Simulation summary

HfTiMnRh [P4mm], (110) surface, 6.5 Å film; r2SCAN (remark: doubtful); surface energy σ 2.04 J/m²
ScGeO(100) surface [P4/nmm, No. 129], 5.5 Å film; r2SCAN; surface energy σ 1.17 J/m²
Pt4CuSn(010) surface [C2/m, No. 12], 9.4 Å film; r2SCAN+SOC; surface energy σ 1.92 J/m²
Sc4PdIn3(110) surface [P4/mmm, No. 123], 9.3 Å film; SevenNet-l3i5 (machine-learned potential); surface energy σ 0.74 J/m²
Zr2NbRh(110) surface [P4/mmm, No. 123], 4.7 Å film; HSE06 (remark: doubtful: it includes the strain energy of another functional's geometry); surface energy σ 1.71 J/m²
Pb6S5Te [C2/m], (010) surface, 12.8 Å film; PBEsol; surface energy σ 0.39 J/m²
Au2Sb(11-20) surface [P63/mmc, No. 194], 10.4 Å film; HSE06 (remark: doubtful: it includes the strain energy of another functional's geometry); surface energy σ 0.74 J/m²
Hf6AlAs2(10-10) surface [P-62m, No. 189], 12.5 Å film; PBEsol; surface energy σ 1.93 J/m²
MgCd2O3(010) surface [Cc, No. 9], 10.4 Å film; PET-OMAD-S (machine-learned potential); surface energy σ 1.08 J/m²
BaYAg2(110) surface [P4/mmm, No. 123], 5.3 Å film; PBEsol; surface energy σ 0.70 J/m²
WRh5(10-10) surface [P-62m, No. 189], 12.2 Å film; MACE-MPA-0 (machine-learned potential); surface energy σ 2.58 J/m²
TiBi2(100) surface [Fddd, No. 70], 7.2 Å film; rev-vdW-DF2 (remark: doubtful: it includes the strain energy of another functional's geometry); surface energy σ 0.81 J/m²
EuPtGe3(100) surface [I4mm, No. 107], 4.4 Å film; SevenNet-l3i5 (machine-learned potential); surface energy σ 0.58 J/m²
Bi2AsSe(11-20) surface [R-3m, No. 166], 10.2 Å film; r2SCAN+D3(BJ)+SOC (remark: doubtful: it includes the strain energy of another functional's geometry); surface energy σ 0.52 J/m²
low cristobalite (SiO2), (101) slab, 12.3 Å film; WC (remark: doubtful: it includes the strain energy of another functional's geometry); surface energy σ 0.69 J/m² [experiment: SiO2 (amorphous, fused silica): mean surface energy 0.3 J/m² (approximate, solid-vapour)]
BaSr2O3 [Immm], (100) surface, 3.7 Å film; HSE06; surface energy σ 0.74 J/m²